DFT results

Task: estimate the r²SCAN+rVV10 shifted to the HSE06 gap result for LiPb2YTe4 (P2/m).
Answer: calculated offset of the absorption onset above the band gap 0.53 eV, direct absorption onset at α = 10 μm⁻¹ 2.34 eV, coefficient of direct absorption for 589 nm light 3.2 per μm and ideal solar cell efficiency for a 0.5 μm thick absorber with direct absorption only 19.3 %

Q: What does r²SCAN+rVV10 give for FrFeP (C2/m)?
A: The Fe spin moment magnitude (with SOC) is 2.67 μB.

Task: estimate the DFT (r2SCAN) result for Zr3Ag2Zn (P4/mmm).
Answer: total magnetic moment per atom 0.19 μB per atom

Task: estimate the r²SCAN+rVV10 result for C13H15Cl4NO4 (P21).
Answer: mean Bader atomic volume of carbon 8.5 Å3, mean Bader atomic volume of hydrogen 5.7 Å3, mean Bader atomic volume of oxygen 16.3 Å3, mean Bader atomic volume of nitrogen 13.2 Å3 and mean Bader atomic volume of chlorine 29.1 Å3

Task: estimate the r²SCAN+rVV10 result for MgGaAlTe4 (I-4).
Answer: incompressibility 32 GPa

Task: estimate the DFT (r2SCAN) result for TiIr2Zn (P4/mmm) (remark: elastically unstable).
Answer: volumetric mass density 14.6 g/cm3

Task: estimate the r²SCAN+U+rVV10 shifted to the HSE06 gap result for TlAgMnI4 (I-4).
Answer: long-wavelength refractive index 2.16, electronic dielectric constant 4.67, refractive index at a wavelength of 589 nm 2.26, optical anisotropy Δn in the long-wavelength limit 0.135, birefringence (λ = 589 nm) 0.158 and Abbe number V_d 15

Task: estimate the DFT (r2SCAN) result for Sc2NiGe2 (C2/m).
Answer: resistivity–mean free path product along the worst axis 27.5 ×10⁻¹⁶ Ω m² and degree of spin polarization of the current 18 %

Task: estimate the r²SCAN+U result for MgTi2O4 (Imma).
Answer: volume 11.1 Å³ per atom

Q: What does DFT (r2SCAN) give for monoclinic lead tellurite?
A: The nearest-neighbour Te–O distance is 1.87 Å and the nearest-neighbour Pb–O distance is 2.26 Å.

Task: estimate the r²SCAN+rVV10 result for Sr2AgAuSb2 (P-6m2).
Answer: 400–700 nm absorption cross section per volume of a sphere in water in the small-particle limit 11 μm²/μm³ and 700–1350 nm absorption cross section per volume of a sphere in water in the small-particle limit 1.5 μm²/μm³

Task: estimate the DFT (r2SCAN) result for Mo2FeNi (P4/mmm).
Answer: ε″ (interband, 0.5 eV) 90, ε″ (interband, 0.75 eV) 60, ε″ (interband, 1 eV) 50, ε″ (interband, 1.25 eV) 45, ε″ (interband, 1.5 eV) 37 and ε″ (interband, 2 eV) 30

Task: estimate the r²SCAN with spin–orbit coupling result for Sn2ClF3 (P21/m).
Answer: spin splitting of the valence band 0.00 meV, valence-band spin-splitting coefficient α 0.00 eV Å, conduction-electron spin splitting 0.00 meV and spin-splitting strength α in the conduction band 0.00 eV Å

Q: What does DFT (r2SCAN) give for Ta3Mo7 (C2/m)?
A: The n(Ta 5d) per atom summed over filled states is 3.9, the occupied Ta 5d band centre relative to E_F is -2.38 eV, the n(Mo 4d) per atom summed over filled states is 5.2 and the occupied Mo 4d band centre relative to E_F is -2.45 eV.

Q: What does r²SCAN+U give for PuTiF7 (P21)?
A: The ΔH_f is -3.88 eV atom⁻¹.

Task: estimate the r²SCAN+rVV10 result for Ba6Se5 (C2/m).
Answer: fractional change in magnetic moment per fractional change in volume -0.98 and bulk modulus of elasticity 32.0 GPa